Computed values

- short-circuited Ru(0001)/Pca2_1-ZrO2(111)/Ru(0001) heterostructure, 6 cation planes thick, hcp Ru strained to fit the film, abrupt single-domain model, polarization counted from cubic fluorite, polarized from bottom to top, with one O vacancy just above cation plane 4 from the bottom (by its place in the cubic fluorite), on a site that is fourfold in the bulk, one per 46 Å², neutral cell: RPBE on r2SCAN+rVV10 geometries (remark: not checked against measurements) vacancy formation energy (relative to O2 at 0 K, uncorrected) 5.36 eV
- Ga1 N1 [No. 186], cobalt on the gallium sublattice at a threading edge dislocation with b = 1/3⟨11-20⟩, Burgers vector 1/3⟨11-20⟩, line along [0001], glide plane (1-100), core structure: 5/7 ring, one defect per 10.4 Å of line: HSE06 on r2SCAN geometries (remark: not checked against measurements) most stable charge state (at the core, Fermi level 51% of the way up the gap) 1 e, most stable charge state (in the bulk, Fermi level 51% of the way up the gap) -1 e, transition level above the bulk valence band (+1/0, at the core) 1.79 eV, transition level above the bulk valence band (0/-1, at the core) 2.65 eV, transition level above the bulk valence band (+1/0, in the bulk) 0.08 eV, transition level above the bulk valence band (0/-1, in the bulk) 1.48 eV
- clean bixbyite Y2O3(111), reaction YCl3(N2H4)* + N2H4(g) → YCl3(N2H4)2* at a top Y atom (originally bonded to 5 O), 1.94 nm² supercell: RPBE//r2SCAN+rVV10 (remark: not checked against measurements; a state may be metastable) reaction energy of the ligand's uptake -0.53 eV
- α-Al2O3, Mg–F complex (Mg_Al–F_O), charge +1, spin 1/2, about C1 symmetry, nucleus: O with 4 Al at 1.87 to 2.03 Å, 2.49 Å from the atom with the most spin: PBEsol on HSE06 geometries (remark: HSE06, which gave the structure, may spread the hole too far) isotropic ¹⁷O hyperfine coupling a -8.62 MHz, axial ¹⁷O hyperfine coupling b (A∥ = a + 2b) -24.5 MHz, quadrupole coupling eQVzz/h of ¹⁷O -1.19 MHz, net spin on the atom (in its Voronoi cell) 0.152 electrons
- initially clean Mo(110) with 3.6 N atoms added per nm², recoil ejection of MoN from the surface, kick along the outward normal to the group MoN as a whole with ligands that it shared with its neighbours, which has 10 Mo-Mo and 2 N-Mo bonds to the surface and whose Mo lies 1.08 Å below the highest atom, 0.84 nm² cell at 0 K: r2SCAN meta-GGA (remark: this method missed its lab check on differences between elements' cohesive energies) frozen-atom removal energy (to take neutral MoN far away with every atom frozen) 10.87 eV
- alpha-quartz SiO2 [No. 154], Cu–Hf complex (Cu_i–Hf_Si), charge +1, atom: Cu with 4 O at 2.05 to 2.14 Å, part of the defect: PBEsol ΔSCF on r2SCAN geometries (remark: such values missed their lab check, which had only other elements) core-level Cu 2p binding-energy shift (relative to interstitial Cu at charge +1) -0.28 eV
- TaN(100) (cubic, clean, distorted), O atom (in ClMoO2; bonded to Mo, and to Ta of the surface; one of 2 alike) of the adsorbed product of the step MoO2Cl2 → MoO2Cl* + Cl*, surface concentration Γ = 0.65 nm⁻²: r2SCAN+rVV10 (remark: the thin slab distorts; the surface is metastable, as it has a lower form; the program warned about the relaxation's electronic state; the product may have lower forms) bond length O-Mo 1.93 Å, bond length O-Ta (to the surface) 1.92 Å, height above the adsorbate-free surface's top heavy atom 1.4 Å
- the aqueous cleavage of the Si-Ge bond of SiH2-Ge on an edge of a ten-atom cage cut from silicon and capped with H, as on a (100) face, with Si elsewhere (a cluster model of SiGe) by OH⁻, 3 further explicit waters, etchant at 1 mol/L, direct path with no adduct: r2SCAN-D4/SMD//B3LYP-D4 (remark: this method missed its lab check; the change with temperature is unreliable; ωB97M-V's barriers for Ge and SiGe are far above those from measured etch rates) log10 of the Eyring rate per bond in s⁻¹ (80 °C, 1 mol/L of etchant) 4.2
- the gas-phase abstraction Al(CH3)2Cl + NH2 → Al(CH2)(CH3)Cl + NH3: transition-state theory with Eckart tunneling on ωB97M-V//ωB97X-D3(BJ) (remark: overstated, as the saddle lies below the reactants) log10 of the reaction probability per collision (100 °C, high-pressure limit) -0.8, log10 of the reaction probability per collision (200 °C, high-pressure limit) -1.5, log10 of the reaction probability per collision (300 °C, high-pressure limit) -1.9, log10 of the reaction probability per collision (400 °C, high-pressure limit) -2.2
- single Ir-for-Si substitution in the terminating Co/Si plane of CoSi(100): RPBE on rescaled rev-vdW-DF2 geometries (remark: the same calculation in rev-vdW-DF2 missed its lab check on pure metals) segregation energy (from the like site 4.4 Å deep, negative if this site is favored) -0.57 eV
- bare monoclinic HfO2(001), ordered monolayer of the thiol C7H8S (R-SH → RS* + H*, R = benzyl, H* on a surface anion), 3.79 molecules per nm², 2 per cell: optB88-vdW on rev-vdW-DF2 geometries (remark: this kind of calculation missed its lab check; such changes were mostly too negative; the surface may rebuild to a lower form) change in work function on coating (the step in the vacuum level, with no band bending) -1.24 eV
- interstitial O near the interface of ZrO2/SiO2 on Si(001), 2.4 Å into the amorphous SiO2 from interface 3, the second interface of SiO2 with ZrO2, bonded to 2 Si at charge 0, bonded to 2 Si at charge -2, Fermi level at the VBM of Si, against O2 molecules: HSE06 hybrid DFT (remark: one site in one model; the defect moves or rebonds away from this site; not converged with the cell's size; not checked against measurements) formation energy (charge -1) 0.70 eV
- Al1 N1, Zr–Be complex (Zr_Al–Be_Al), charge +1, spin 1/2, about C1 symmetry, nucleus: Al with 4 N at 1.87 to 1.90 Å, 1.89 Å from the atom with the most spin, the higher in isotropic coupling's size of 2 such: PBEsol on HSE06 geometries quadrupole coupling eQVzz/h of ²⁷Al 4.53 MHz, net spin on the atom (in its Voronoi cell) 0.000 electrons
- amorphous In-Ga-O with In:Ga = 2:1, In atom (bonded to 6 O; 3.56 Å from the defect) at an O vacancy (charge 0; the missing O was bonded to 2 In and 1 Ga; nearest metals In at 1.6 Å, Ga at 1.7 Å, In at 2.6 Å, In at 3.3 Å and In at 3.6 Å): LAK on r2SCAN geometries (remark: such values missed their lab check, which had only other elements; a learned potential made the glass) quadrupole coupling C_Q of ¹¹⁵In 53 MHz
- Al1 Sc1 [No. 221], Fe diffusion via vacancies, Al sublattice, paired with V_Al, rich limits at the elemental references or the onset of spontaneous vacancy formation, other compounds not considered: optB86b-vdW on r2SCAN geometries (remark: the same calculation in r2SCAN missed its lab check; the whole cell distorts, so it may depend on the cell's size; an upper bound; diffusion in real samples may be far faster) activation energy of diffusion with equilibrium vacancies (Sc-rich) 3.00 eV, activation energy of diffusion with equilibrium vacancies (Al-rich) 3.95 eV
- β-Si3N4(0001) surface terminated with 6.0 NH2 and 6.0 NH per nm², band of the C-H stretch of CH3 bonded to N (one mode per cell) at the reacting site after the step N-Hf(NH2)(NEtMe)2* + NH3 → N-Hf(NH2)2(NEtMe)* + HNEtMe (earlier: Hf(NEtMe)4 binds at N-H and loses NEtMe as HNEtMe, then NH3 replaces the grafted group's NEtMe with NH2, releasing HNEtMe), 1.5 nm² surface cell: DFT (PBEsol) (remark: not checked against measurements; the product may have lower forms) infrared intensity (per cell, field normal to the surface) 42 km/mol
- Ge, S–Al complex (S_Ge–Al_Ge), at the measured lattice, charge 0, spin 1/2, about C3v symmetry, nucleus: S with 1 Al at 2.41 Å and 3 Ge at 2.51 to 2.52 Å, part of the defect, 2.51 Å from the atom with the most spin: r2SCAN on HSE06 geometries (remark: the cell is far too small for this state; sensitive to the k-mesh; the isotropic part lacks core polarization) isotropic ³³S hyperfine coupling a 248 MHz, axial ³³S hyperfine coupling b (A∥ = a + 2b) 4.67 MHz
- amorphous In-Ga-Zn oxide (In:Ga:Zn = 1:3:6), O atom (bonded to 2 Ga and 1 Zn at 1.86 to 1.90 Å), defect-free, quenched sample 5: r2SCAN meta-GGA (remark: such values missed their lab check; a learned potential made the glass) quadrupole coupling C_Q of ¹⁷O 4.83 MHz, field-gradient asymmetry η 0.35
- the reaction Al(CH3CH(CH2)CH3)(Cp)* → Al(CH3CH(CH2)CH3)* + (Cp)* on Al/Ru-terminated RuAl(110): harmonic transition-state theory on r2SCAN+rVV10//rev-vdW-DF2 (remark: the same calculation in rev-vdW-DF2 missed its lab check on barriers; the slab's lower magnetic state isn't used) log10 of the backward rate constant in s⁻¹ (300 °C, per site at unit coverages) 6.5
- amorphous 2:1:2 indium-gallium-zinc oxide, O atom (bonded to 3 In and 1 Zn; 3.87 Å from the defect) at two interstitial H from a split H2 (charge 0; as one H on metal and a hydroxyl; the metals nearest to either H are Zn at 1.6 Å, In at 2.7 Å, In at 2.8 Å, Zn at 2.8 Å and In at 3.1 Å): LAK on r2SCAN geometries (remark: such values missed their lab check; a learned potential made the glass) quadrupole coupling C_Q of ¹⁷O 2.11 MHz
- vacuum-separated ZrO2 (101) slab containing 8 cation planes and constructed from the non-centrosymmetric orthorhombic structure (space group Pca2_1), c as the polar axis, uptake of 3 HF per surface in a 37 Å² cell: LDA on r2SCAN+rVV10 geometries (remark: not checked against measurements; includes the effect of the field from its faces' net charge; the bare film is only metastable; it may have no barrier to the lower form; only metastable) energy change from the bare film (per HF taken up, negative if favorable) -2.194 eV
- interstitial N at the coincident interface between θ-phase CuAl2(001) with Al termination and WC-prototype TaN(0001) with Ta termination, 1 solute per 1.08 nm², 3:15 surface unit cell match, twist angle 15°, TaN strain 0.1% and -3.7%: DFT (PBEsol) (remark: not checked against measurements; an idealized interface, with no sites tried inside the TaN) segregation energy from an interstitial site in bulk CuAl2 (negative if bound) (most stable site) -0.47 eV
- reaction CoCp(CO)* → Co(Cp)* + CO* on Co(0001): optB88-vdW//rev-vdW-DF2 (remark: the same calculation in rev-vdW-DF2 missed its lab check) activation barrier from the adsorbed reactant 0.29 eV
- zinc blende AlN doped with 4.17% Sb on the cation sites, 0 GPa, Al46Sb2N48 quasirandom supercell, single configuration: DFT (PBEsol) (remark: not checked against measurements) lattice constant a 4.406 Å